crystal & symmetry & method & density of states within about 0.2 eV of the Fermi level [states/eV per atom] \\
\hline
ruthenium diselenide & P4$_{2}$/mnm & LDA (VWN) & 0.458 \\